{"compound": "reaction 1/2 [CoCl2]2(g) + 3 Si2Cl6(g) → CoSi(s) + 5 SiCl4(g)", "method": "optB88-vdW//rev-vdW-DF2", "remark": "this method missed its lab check, putting depositions too far uphill", "electronic contribution to the reaction energy [eV]": -3.24, "ΔG at 200 °C with each gas at 1 bar [eV]": -3.80, "ΔG at 300 °C with each gas at 1 bar [eV]": -3.89, "ΔG at 400 °C with each gas at 1 bar [eV]": -3.98}
{"compound": "reaction Ir(cod)Cp(g) + 1/2 chd(g) → Ir(s) + cod(g) + 1/2 C6H6(g) + CpH(g)", "system": "chd: 1,3-cyclohexadiene, cod: 1,5-cyclooctadiene", "method": "rev-vdW-DF2", "remark": "this method missed its lab check, putting depositions too far uphill", "electronic contribution to the reaction energy [eV]": -0.24, "ΔG at 200 °C with each gas at 1 bar [eV]": -1.19, "ΔG at 300 °C with each gas at 1 bar [eV]": -1.38, "ΔG at 400 °C with each gas at 1 bar [eV]": -1.56}
{"compound": "reaction Ni(acac)2(g) + SiH3CH3(g) → NiSi(s) + 1/2 CH2CCHCCH(g) + 3/2 CH3CCH(g) + 4 CO(g) + 6 H2(g)", "system": "acac: acetylacetonate", "method": "RPBE//rev-vdW-DF2", "remark": "this method missed its lab check, putting depositions too far uphill", "electronic contribution to the reaction energy [eV]": 9.04, "ΔG at 200 °C with each gas at 1 bar [eV]": 0.78, "ΔG at 300 °C with each gas at 1 bar [eV]": -0.65, "ΔG at 400 °C with each gas at 1 bar [eV]": -2.08}
{"compound": "the reaction Rh(hfac)(CO)2(g) + 15/2 H2O2(g) → Rh(s) + 2 CF2O(g) + 5 CO2(g) + 7 H2O(g) + 2 HF(g)", "system": "hfac: hexafluoroacetylacetonate", "method": "r²SCAN+rVV10//rev-vdW-DF2", "remark": "this method missed its lab check, putting depositions too far uphill", "electronic contribution to the reaction energy [eV]": -25.02, "ΔG at 200 °C with each gas at 1 bar [eV]": -30.29, "ΔG at 300 °C with each gas at 1 bar [eV]": -31.32, "ΔG at 400 °C with each gas at 1 bar [eV]": -32.34}
{"compound": "reaction Mo(CH2CHCH2)Cp(CO)2(g) + 3 CH3CH2OH(g) → Mo(s) + 8/3 CH3CHCH2(g) + 3 CH3CHO(g) + 2 CO(g)", "method": "r²SCAN+rVV10//rev-vdW-DF2", "remark": "this method missed its lab check, putting depositions too far uphill", "electronic contribution to the reaction energy [eV]": 3.57, "ΔG at 200 °C with each gas at 1 bar [eV]": 0.06, "ΔG at 300 °C with each gas at 1 bar [eV]": -0.58, "ΔG at 400 °C with each gas at 1 bar [eV]": -1.21}
{"compound": "reaction RuCp2(g) + 5 H2(g) → Ru(s) + 5 C2H4(g)", "method": "optB88-vdW//rev-vdW-DF2", "remark": "this method missed its lab check, putting depositions too far uphill", "electronic contribution to the reaction energy [eV]": -0.40, "ΔG at 200 °C with each gas at 1 bar [eV]": 0.01, "ΔG at 300 °C with each gas at 1 bar [eV]": -0.05, "ΔG at 400 °C with each gas at 1 bar [eV]": -0.09}
{"compound": "reaction Pt(CH3)2(CO)2(g) + SiH4(g) → PtSi(s) + 2 CO(g) + 2 H2(g) + 2 CH3(g)", "method": "RPBE//rev-vdW-DF2", "remark": "this method missed its lab check, putting depositions too far uphill", "electronic contribution to the reaction energy [eV]": 2.76, "ΔG at 200 °C with each gas at 1 bar [eV]": -0.08, "ΔG at 300 °C with each gas at 1 bar [eV]": -0.59, "ΔG at 400 °C with each gas at 1 bar [eV]": -1.10}
{"compound": "reaction 3 RhCp(CO)2(g) + 8 SiH3Cl(g) → Rh3Si4(s) + 3 CpH(g) + 4 SiCl2(g) + 6 CO(g) + 21/2 H2(g)", "method": "optB88-vdW//rev-vdW-DF2", "remark": "this method missed its lab check, putting depositions too far uphill", "electronic contribution to the reaction energy [eV]": 4.06, "ΔG at 200 °C with each gas at 1 bar [eV]": -4.08, "ΔG at 300 °C with each gas at 1 bar [eV]": -5.62, "ΔG at 400 °C with each gas at 1 bar [eV]": -7.17}
{"compound": "reaction Ta((CH3)3CN)(N(CH3)2)3(g) + 3/2 [Al(N(CH3)2)3]2(g) → Al3Ta(s) + CH3C(CH2)CH3(g) + 13/2 HN(CH3)2(g) + 9/2 CH3NCH2(g) + 2 HCN(g) + 3/2 H2(g)", "method": "RPBE//rev-vdW-DF2", "remark": "this method missed its lab check, putting depositions too far uphill", "electronic contribution to the reaction energy [eV]": 10.00, "ΔG at 200 °C with each gas at 1 bar [eV]": -1.08, "ΔG at 300 °C with each gas at 1 bar [eV]": -3.16, "ΔG at 400 °C with each gas at 1 bar [eV]": -5.23}
{"compound": "reaction 4 RhAl(s) + [Al(N(CH3)2)3]2(g) → 6 AlN(s) + 4 Rh(s) + 3 C(s) + 9 CH4(g)", "method": "rev-vdW-DF2", "remark": "this method missed its lab check, putting depositions too far uphill", "electronic contribution to the reaction energy [eV]": -10.12, "ΔG at 200 °C with each gas at 1 bar [eV]": -15.53, "ΔG at 300 °C with each gas at 1 bar [eV]": -16.48, "ΔG at 400 °C with each gas at 1 bar [eV]": -17.41}
{"compound": "reaction 3 Al(N(CH3)2)3(g) + Sc(N(CH3)2)3(g) → Al3Sc(s) + 12 CH3NCH2(g) + 6 H2(g)", "method": "optB88-vdW//rev-vdW-DF2", "remark": "this method missed its lab check, putting depositions too far uphill", "electronic contribution to the reaction energy [eV]": 16.21, "ΔG at 200 °C with each gas at 1 bar [eV]": 4.34, "ΔG at 300 °C with each gas at 1 bar [eV]": 2.29, "ΔG at 400 °C with each gas at 1 bar [eV]": 0.23}
{"compound": "the reaction Ni(Me-amd)2(g) + 2 SiH3N(CH3)2(g) → NiSi2(s) + 2 HMe-amd(g) + 2 CH3NCH2(g) + 3 H2(g)", "system": "HMe-amd: N,N'-dimethylacetamidine, Me-amd: N,N'-dimethylacetamidinate", "method": "rev-vdW-DF2", "remark": "this method missed its lab check, putting depositions too far uphill", "electronic contribution to the reaction energy [eV]": 0.19, "ΔG at 200 °C with each gas at 1 bar [eV]": -2.47, "ΔG at 300 °C with each gas at 1 bar [eV]": -2.97, "ΔG at 400 °C with each gas at 1 bar [eV]": -3.47}